Calculated properties

r2SCAN gives La3TiAl2O9 in P4/mmm, no. 123 (remark: doubtful: it includes the strain energy of another functional's geometry) a formation energy per atom of -3.61 eV atom⁻¹.
r2SCAN+rVV10 gives NbTi2VO8 in Cm, no. 8 (remark: doubtful: it includes the strain energy of another functional's geometry) a formation energy per atom of -3.06 eV atom⁻¹.
r2SCAN gives Hf2ZrGeO8 in C222, no. 21 (remark: doubtful: it includes the strain energy of another functional's geometry) a formation energy per atom of -3.28 eV atom⁻¹.
SevenNet-0 (machine-learned potential) gives Ge3Si3N8 in P-6, no. 174 a formation energy per atom of -0.62 eV atom⁻¹.